Formula & Theory & Remark & Reaction enthalpy at 298 K [kJ/mol] \\
\hline
the gas-phase reaction SiMe(NMe2)3 + NH3 → Si(NH2)(NMe2)3 + CH4 & ωB97M(2)//PBE0-D3(BJ) & - & -67.3 \\
gas-phase reaction Al(CH3)ClI → AlCl + CH3I & r2SCAN-D4//PBE0-D3(BJ) & not checked against measurements & 281.2 \\